Computed values

PBEsol run on BaGeAs [P-6m2, no. 187] (remark: doubtful) finished: density of states within about 0.2 eV of the Fermi level = 0.463 states/eV per atom, mean Fermi velocity = 6.175 10⁵ m/s
optB88-vdW run on MgTiRhGa [F-43m, no. 216] finished: volume = 15 Å³ per atom
PET-OMAD-S (machine-learned potential) run on Y₂RhAgAl₄ [Amm2, no. 38] (remark: without LO-TO splitting) finished: top optical phonon = 364 cm⁻¹
HSE06 run on Co₄P₄SeS₃ [R3, no. 146] finished: computed smallest direct gap = 2.334 eV
r2SCAN run on PtZn3 [I4/mmm] finished: density of states within about 0.2 eV of the Fermi level = 0.216 states/eV per atom, mean Fermi velocity = 10.07 10⁵ m/s, Drude plasma energy (mean over directions) = 6.806 eV, Drude plasma energy (in the basal plane) = 7.452 eV, Drude plasma energy (along c) = 5.284 eV, resistivity times mean free path, ρλ (mean over directions) = 11.60 10⁻¹⁶ Ω m²
r2SCAN+D3(BJ)-ATM run on CsRbLi₂Te₂ [P4mm, no. 99] finished: hole mass (harmonic mean over directions) = 0.781 m_e
PBEsol run on Rb₂PdSe₂ [Immm, no. 71], on the lattice of Cs2PdSe2 finished: computed smallest direct gap = 1.284 eV
WC run on Zr₂CrAu [Fm-3m, no. 225], on the lattice of Zr2MoAu finished: density of states within about 0.2 eV of the Fermi level = 1.127 states/eV per atom, mean Fermi velocity = 2.645 10⁵ m/s, spin polarisation near the Fermi level = -29.75 %, largest spin moment on one atom = 1.509 μB
HSE06 run on Na2Ni2PdSe4 [C2/m] finished: computed band gap = 1.3 eV
GFN1-xTB (tight binding) run on wurtzite SiGe [P63mc] finished: computed smallest direct gap = 1.049 eV
r2SCAN+rVV10 run on Ge2Te3 [P-31m] finished: volume = 29 Å³ per atom
r2SCAN run on Mg2LaAs2 [P-3m1] finished: resistivity at 300 K = 66 μΩ cm
PBEsol run on ScNiCuZn [F-43m, no. 216] finished: elastic constant C44 = 61.26 GPa, Drude plasma energy (mean over directions) = 5.778 eV, resistivity times mean free path, ρλ (mean over directions) = 8.381 10⁻¹⁶ Ω m², Poisson's ratio (Hill average) = 0.356, longitudinal speed of sound in a polycrystal = 5.049 km/s, transverse speed of sound in a polycrystal = 2.385 km/s
PBEsol run on NbMo₅ [Cmmm, no. 65] (remark: without LO-TO splitting) finished: top optical phonon = 274 cm⁻¹
HSE06 run on δ′-niobium nitride [P6₃/mmc, no. 194], -0.5% biaxial strain in the (11-20) plane finished: lowest optical phonon at the zone centre (negative if imaginary) = 184.3 cm⁻¹
HISS run on TaNi2Si3 [P-4m2] finished: computed band gap = 0.0 eV
PBEsol run on Mg₄ZnSSeTe₃ [Cm, no. 8] finished: lowest optical phonon at the zone centre (negative if imaginary) = 42.11 cm⁻¹
r2SCAN run on NiPd₃In₂ [P-3m1, no. 164] finished: density = 10.59 g/cm³, mean distance to the nearest neighbour = 2.678 Å, lattice constant a = 4.477 Å, lattice constant c = 5.490 Å, mean distance from the Pd site to its 14 nearest neighbours = 2.935 Å
PBEsol run on In₂Al₄P₅Sb [P3m1, no. 156] (remark: doubtful) finished: lattice thermal conductivity along the c axis at 300 K = 8.400 W/(m K)
Stillinger-Weber (force field) run on ZnHg3Se4 [Amm2] finished: lowest optical phonon at the zone centre (negative if imaginary) = 47.99 cm⁻¹
HSE06 run on CuAl₃P₂Te₂ [P-4m2, no. 115] finished: computed smallest direct gap = 1.422 eV
r2SCAN run on tin carbide [P3m1, no. 156], +2.4% biaxial strain in the (0001) plane finished: lowest optical phonon at the zone centre (negative if imaginary) = 38.09 cm⁻¹
HSE06 run on LaGa₃Al₄ [P4/mmm, no. 123] finished: bulk modulus = 71 GPa
PBEsol run on Fe2Pd3Zn [P4/mmm] (remark: without LO-TO splitting) finished: top optical phonon = 254 cm⁻¹